Simulation summary

Compound & System & Theory & Remark & Average static electronic dipole polarizability [Å³] \\
\hline
gaseous SiEtF3 & name: ethyltrifluorosilane & ωB97M-V without VV10//ωB97X-D3(BJ) & not checked against measurements & 7.06 \\
gaseous SnMe(NH2)3 & name: triamido(methyl)tin & ωB97M-V without VV10//ωB97X-D3(BJ) & not checked against measurements & 11.9 \\
gaseous MoCp(OMe)2 & name: (cyclopentadienyl)dimethoxomolybdenum & ωB97M-V without VV10//ωB97X-D3(BJ) & not checked against measurements & 19.2 \\
gaseous HfF3(NMe2) & name: (dimethylamido)trifluorohafnium & ωB97M-V without VV10//ωB97X-D3(BJ) & not checked against measurements & 10.5 \\